First-principles data

marcasite-type RuP<sub>2</sub>(010) (Pnnm, no. 58), 11.7 Å thick / GGA-PBEsol / IP: 5.4 eV
ordered Hf<sub>0.5</sub>Zr<sub>0.5</sub>VS<sub>4</sub> (P1, no. 1) / mBJ / max. atomic spin moment m<sub>s</sub>: 1.050 μB